Simulation summary

compound, symmetry, system, theory, remark, result
neutral Cl atom interacting with a neutral Kr atom in vacuum, -, for the lowest-energy unrestricted determinant found, scalar-relativistic r²SCAN, -, net number of unpaired electrons at 0.5 Å 3; net number of unpaired electrons at 0.6 Å 3; net number of unpaired electrons at 0.7 Å 3; net number of unpaired electrons at 0.8 Å 1; net number of unpaired electrons at 0.9 Å 1; net number of unpaired electrons at 1 Å 1
"(Ca, Si)-codoped w-GaN with Ca on 8.33% and Si on 8.33% of cation sites", -, "(0001) growth plane, +2% biaxial strain, one quasi-random Ga40Ca4Si4N48 simulation cell, free of domain walls", PBEsol, not checked against measurements, "e33 1.11 C/m²; e31 -0.22 C/m²; e15 -0.20 C/m²; thin-film piezoelectric stress constant e31,f (clamped) -0.57 C/m²"
reaction Ti(CH3)2Cp2* + H* → Ti(CH3)Cp2* + CH4* on Al-terminated Al3Ti(110), -, -, r²SCAN+rVV10//rev-vdW-DF2, the same calculation in rev-vdW-DF2 missed its lab check; may include the slab's own magnetism, activation barrier with respect to the separately adsorbed reactants 1.27 eV
Cp(ads) + O(ads) → cyclo[CCHCHCHCH](ads) + OH(ads) on the Rh(211) surface, -, -, RPBE//rev-vdW-DF2, -, activation barrier with respect to the separately adsorbed reactants 1.58 eV
SiI4* on Si-terminated CoSi2(111), -, -, rev-vdW-DF2, -, longest intra-adsorbate I-Si bond length 2.47 angstrom
"surface reaction Al(CH3)F_ads → Al(CH3)_ads + F_ads on NiAl(110), Al/Ni termination", -, -, rev-vdW-DF2, -, "Al–F distance in the transition state, breaking bond 2.80 angstrom; abs(ν_imag) at the TS, rigid slab 59 1/cm; total net Bader charge of the adsorbed species in the TS geometry 0.03 e; zero-point vibrational energy correction to the forward reaction barrier -0.02 eV"
[Y(HO2)2(H2O)5]⁺(aq), -, "distorted tricapped trigonal prismatic, singlet, ligand bound by 2 O and 2 OH, protonated at coordinated O ×2; ligand, in any protonation state: peroxide", B3LYP-D4/C-PCM with no outer waters, -, shortest Y–O_lig distance 2.247 angstrom; longest bond length from Y to the ligand's O 2.304 Å; shortest bond length from Y to the ligand's OH 2.404 Å; longest bond length from Y to the ligand's OH 2.428 Å; shortest yttrium–water bond length 2.418 angstrom; longest Y–water bond distance 2.588 angstrom
gas-phase dissociative electron attachment e⁻ + MoCp2H → MoCpH⁻ + Cp, -, -, PBE0-D3(BJ)//ωB97X-D3(BJ), not checked against measurements, minimum energy thermochemically required for the reaction at 0 K 4.02 eV
non-crystalline InGaZnO4 formed by cooling at 3 kelvin per picosecond, -, "O atom (bonded to 1 In, 1 Ga and 2 Zn; 2.96 Å from the defect) at an O vacancy holding one H (charge -1; as H on metal; the missing O was bonded to 2 Ga and 1 Zn; nearest metals Ga at 1.6 Å, Zn at 1.7 Å, Ga at 2.1 Å, Ga at 3.1 Å and Zn at 3.5 Å)", r2SCAN, "not checked against measurements; a learned potential made the glass; it may ionize in a larger cell; metals trap two of the electrons, and in HSE06 such forms are almost never as stable as charge +1; without the cell's charged background, about 0.2 eV higher per unit of positive charge; with the core hole its sign may differ", "O 1s binding energy shift in the initial-state approximation, relative to the O mean in the pristine film 0.14 eV; initial-state O 1s core-level binding energy shift relative to the same atom in the defect-free structure -0.05 eV"
low quartz (silica), -, "C–Li complex (C_O–Li_i), charge 0, C1 symmetry, local vibrational mode: the 2nd highest of 2 found about its light atoms, in a phonon gap", HSE06 at r²SCAN's lattice, "its lab check passed, but had no case like this; further local modes may be missing; may lie within the host's longitudinal optical band", wave number within the harmonic approximation 906 1/cm
SrHfO3 perovskite, -, "biaxially strained (001) film, ε = +2%, Pnma structure, apc ≤ bpc, single domain, clamped (constant strain), T = 0 K", LDA, not checked against measurements, minimum eigenvalue of the total (electronic + ionic) dielectric tensor 26.2; middle eigenvalue of the static dielectric tensor 31.7; largest principal static dielectric constant 42.4
gas-phase reaction WF6 + Si(NH2)4 → W(NH2)F5 + SiF(NH2)3, -, second reactant: a molecular model of an amino group; surface modeled: silicon nitride, ωB97M-V//ωB97X-D3(BJ), "not checked against measurements; part of the path wasn't followed, so the barrier may be higher", enthalpy of activation at 298 K measured from the separated reactants along the singlet path 30.2 kJ/mol
pristine Mo(110), -, "reaction MoCl5 → MoCl4* + Cl* at a full inhibitor layer of benzotriazole (bound by benzotriazole → C6H5N3*; 2.0 per nm²), supercell area of 1.54 nm²", rev-vdW-DF2//r²SCAN+rVV10, "not checked against measurements; the inhibitors move aside, over an unknown barrier", E(adsorbed products) − E(separated reactants) -4.14 eV
parallel-aligned van der Waals bilayer of CdBr2 atop InSe undergoing the AbbA BcA to AbbA CaB sliding transition, -, "site order bottom to top, uppercase = anion, coherently strained layers", optB86b-vdW, not checked against measurements, cell parameter a 4.002 angstrom; change in the electrostatic potential step (top vacuum minus bottom vacuum) 15.2 mV; switchable 2D polarisation (half the magnitude of the change in vertical dipole per unit area) 0.067 pC/m
monoclinic hafnia, -, W interstitial defect (W_i), HSE06, "a lower state may be missing; spin-orbit coupling matters here, and is left out; less sure for a partly filled d or f shell; an unsure finite-size correction; the host's gap may be too narrow; this method missed its lab check", (6+/5+) defect level above the top of the valence band 1.01 eV; (6+/5+) defect level below the bottom of the conduction band 4.67 eV
β-silicon nitride, P63/m, "Re incorporated on the Si sublattice (Re_Si), lowest-energy structure taken separately for each charge", DD-r²SCAN, not checked against measurements, "(0/-) defect level above the top of the valence band 4.09 eV; dε(0/-1)/dP, referenced to the VBM 5 meV/GPa; d(EC − ET)/dp, 0/-1 level 9 meV/GPa"
"surface reaction AlHCl2_ads → AlHCl_ads + Cl_ads on Al3Sc(111), Al/Sc termination", -, -, harmonic transition-state theory on rev-vdW-DF2, this method missed its lab check on barriers, "log10 of the forward rate constant in s⁻¹ at 200 °C 11.9; log10 of the forward rate constant in s⁻¹ at 300 °C 11.9; log10 of the forward rate constant in s⁻¹ at 400 °C 12.0; 300 °C reverse rate constant per site at unit coverages, log10(k/s⁻¹) 9.1; base-10 logarithm of the reactive sticking coefficient at 300 °C 0.0"
"fluorinated MgO(111), with 13.1 bridging F per nm²", -, "surface F atom (bonded to 3 Mg, and to Al of the adsorbate; 0.2 Å above the adsorbate-free surface's top heavy atom) beside intact adsorbed AlCl3, adsorbate coverage of 1.09 per nm²", HSE06 ΔSCF on r²SCAN+rVV10 geometries, "its lab check passed, but had no case like this", BE(F 1s) relative to E_vac of the surface prior to adsorption (single-line experimental calibration) 692.98 eV
substitutional Si on the C site near the SiO2/4H-SiC(11-20) interface, -, "0.3 Å into the 4H-SiC from interface 2, at a site bonded to 1 O + 3 Si", HSE06, one site in one model; a metastable level; includes a wider rearrangement of the stack; its depth differs with its charge; this method missed its lab check; includes rebonding, "vertical transition level for charge -1 to -2 above the VBM of 4H-SiC 3.54 eV; lattice relaxation energy following the vertical -1 → -2 transition 0.72 eV; vertical transition level for charge -2 to -1 above the VBM of 4H-SiC 1.75 eV; lattice relaxation energy following the vertical -2 → -1 transition 1.07 eV; 1D configuration coordinate offset ΔQ, charge states -1/-2 16.4 amu^½ Å"
α-gallium nitride, -, "W interstitial defect (W_i), total magnetic moment 1 μB for q = +3 and 2 μB for q = +2, metastable configuration at q = +3", HSE06 + one-dimensional multiphonon theory, "the carrier changes its orbital on the way; other routes probably dominate; depends on where the coupling is taken; such values missed their lab check badly, and real capture can be far faster", "direct multiphonon electron capture cross-section at 300 K, charge state +3 1.3e-21 cm²; direct multiphonon electron capture cross-section at 150 K, charge state +3 2.4e-22 cm²; direct multiphonon electron capture cross-section at 450 K, charge state +3 7.7e-21 cm²; direct multiphonon electron capture coefficient at 300 K for the defect in charge state +3 3.5e-14 cm³/s; local Arrhenius activation energy of the electron-capture cross-section σn at about 300 K, trap charge +3 before capture 0.10 eV"
bare W(110) surface, -, "surface W atom (bonded to 10 W, and to F of the adsorbate; 0.1 Å above the adsorbate-free surface's top heavy atom; one of 5 alike) beside reacted ClF3 (split into Cl (on W) and 3 × F (on W)), adsorbate coverage of 0.88 per nm²", r²SCAN ΔSCF on r²SCAN+rVV10 geometries, "its lab check passed, but had no case like this; other products may be lower", BE(W 4f7/2) relative to the Fermi edge with single-line experimental calibration 31.37 eV; W 4f7/2 binding energy shift relative to the substrate peak -0.02 eV; initial-state component of the W 4f7/2 binding energy shift with respect to the substrate line 0.19 eV; core-hole screening contribution to the W 4f7/2 BE shift relative to the substrate signal -0.21 eV
TiSi, Pnma, "(010) surface, axes: 6.5 × 3.6 × 5.0 Å", optB88-vdW//rev-vdW-DF2, not checked against measurements, vacuum work function 4.20 eV
amorphous GaZnO_x (Ga/Zn = 2/1), -, "Ga atom (neighbours O at 1.80, 1.82, 1.88 and 1.89 Å; nearest metal Ga at 2.98 Å; 4.26 Å from the defect) at an O vacancy (charge +1; the missing O was bonded to 3 Ga; nearest metals Ga at 1.6 Å, Ga at 1.9 Å, Ga at 2.2 Å, Zn at 3.4 Å and Ga at 3.5 Å)", HSE06 on r²SCAN geometries, a learned potential made the glass; this form is never the stable one in HSE06, s-like net spin within the atom's PAW radius 0.001 electrons; on-site p spin magnetisation within the PAW radius 0.001 electrons; d-orbital spin population in the atom's PAW sphere 0.001 electrons
gas-phase dissociative ionization e⁻ + AsH2(iPr) → AsH(iPr) + H⁺ + 2 e⁻, -, -, CCSD(T)//ωB97X-D3(BJ), not checked against measurements, minimum energy thermochemically required for the reaction at 0 K 16.70 eV